Calculated properties

Task: estimate the r²SCAN result for interstitial O at the asymmetric 61.9° grain boundary (1 -5 5)/(-7 -1 1) (Σ17) in fluorite CoSi2 (site ranked 2 of 77 from the most stable by a learned potential, 0.99 solute atoms per nm²) (remark: not checked against measurements; may depend on the cell's size).
Answer: solute segregation energy with respect to its preferred site in bulk CoSi2 (negative = favourable) -1.11 eV